Computed values

* Si3H8 adsorbed on Si-terminated Mo3Si(110) precovered with 5.9 I per nm², 1.35 nm² of surface per periodic cell: r²SCAN+rVV10//rev-vdW-DF2 (remark: the same calculation in rev-vdW-DF2 missed its lab check on clean surfaces; it may split as it lands; it binds differently on the clean surface) adsorption energy penalty vs. the clean surface (positive = weaker binding) 1.87 eV
* amorphous Ga-Zn oxide (Ga:Zn = 2:1), Ga atom (bonded to 4 O; 2.54 Å from the defect) at interstitial H (charge -1; as H on metal; nearest metals Ga at 1.6 Å, Ga at 2.5 Å, Zn at 2.6 Å, Ga at 2.9 Å and Ga at 3.1 Å): r2SCAN (remark: not checked against measurements; a learned potential made the glass; usually not the lowest form at this charge; without the cell's charged background, about 0.2 eV higher per unit of positive charge; with the core hole its sign may differ) initial-state Ga 1s binding energy relative to the average for gallium in the defect-free film -0.27 eV, initial-state Ga 1s core-level binding energy shift relative to the same atom in the defect-free structure -0.05 eV
* H2 adsorbed on silicon-terminated RhSi(011) with the MnP structure (lattice axes b < a < c) and a precoverage of 8.8 Cl per nm², 1.58 nm² of surface per periodic cell: rev-vdW-DF2 (remark: this method missed its lab check on clean surfaces) binding energy to the surface (negative if bound) -0.14 eV
* monoclinic zirconium dioxide [P21/c], Ge-Ti pair (Ge_Zr–Ti_Zr), charge-state-specific ground-state geometry: HSE06 (remark: not checked against measurements) ΔV_rel (q = -2, EF = EV) 3.8 Å^3, relaxation volume at charge -2, Fermi level at the bottom of the conduction band 5.0 Å^3, change in formation energy per unit tensile biaxial strain in the (001) plane for charge state -2 with the Fermi level at the valence band maximum -82 meV/%, strain derivative of the defect formation energy under uniaxial tension along [100], charge state -2, Fermi level at the VBM -100 meV/%